According to r2SCAN, Ta2Au intermetallic in Fmmm has a lattice constant a of 3.672 Å, a lattice parameter b of 4.303 Å, a c lattice constant of 13.38 Å, a mass density of 17.57 g/cm3 and an average nearest-neighbor distance of 2.828 Å.

At the r2SCAN level, Ta5Nb4 intermetallic in Fmmm shows a lattice constant a of 4.669 Å, a lattice parameter b of 9.919 Å, a c lattice constant of 14.02 Å, a mass density of 13.05 g/cm3, an average nearest-neighbor distance of 2.844 Å and a minimum first-shell coordination distance d_min of Ta of 2.844 Å.